Simulation summary

r²SCAN+rVV10 predicts that a surface Ta atom (bonded to 5 N, and to C of the adsorbate; 0.4 Å below the adsorbate-free surface's top heavy atom; one of 2 alike) beside intact adsorbed W(CO)6 on distorted cubic TaN(100) without adsorbates (adsorbate coverage of 0.65 per nm²) (remark: the thin slab distorts; the surface is metastable, as it has a lower form; a lower magnetic state wasn't used) has a shortest Ta–N bond of 2.22 angstrom, a maximum Ta–N bond length of 2.45 angstrom and a Ta–C bond length to the adsorbate of 2.05 angstrom. r²SCAN+rVV10 predicts that a Ta atom (in C8H24N4Ta; bonded to 4 N, and to 2 O of the surface) of the adsorbed product of the step O-H* + Ta(NMe2)5 → O-Ta(NMe2)4* + HNMe2 on hydroxylated monoclinic HfO2(-111), with 2.3 terminal OH, 2.3 bridging OH and 2.3 H2O per nm² (coverage 0.76 per nm²) (remark: the product may have lower forms) has a shortest Ta–N bond of 2.02 angstrom, a maximum Ta–N bond length of 2.30 angstrom, a shortest Ta–O_surf bond distance of 1.90 angstrom, a longest adsorbate–surface Ta–O bond of 2.17 angstrom and a height above the topmost non-hydrogen atom of the adsorbate-free surface of 0.8 angstrom.